## zinc-blende ZnS
PW91 results
electron band mass: 0.18 mₑ
experiment: electron mass = 0.34 m_e (zincblende, average mass at zone centre)

## SiSe2 (space group P3221)
SCAN results
electron band mass: 0.46 mₑ

## wurtzite MgSe
GLLB-SC results
electron band mass: 0.24 mₑ

## rock-salt CaS (space group Fm-3m), +2.4% uniaxial strain along [001]
DFT-PBEsol results
remark: doubtful
electron band mass: 0.41 mₑ

## magnesite (MgCO3) (space group R-3c), (0001) plane strained biaxially by +1%, remaining dimensions unchanged
TPSS results
electron band mass: 1.17 mₑ

## strontiofluorite (SrF2)
PBE+D3(BJ) results
electron band mass: 0.51 mₑ

## B1 BaSe, under 1.5 GPa pressure
DFT (LDA) results
electron band mass: 0.37 mₑ

## ordered Ge0.5Si0.5C (space group R3m), (0001) plane strained biaxially by +2.4%, remaining dimensions unchanged
SCAN results
electron band mass: 0.33 mₑ